PBE gives Ni3CoGe2Si2 (space group Pm) (+0.8% biaxial strain in the (010) plane) a volume of 12.9 Å³ per atom.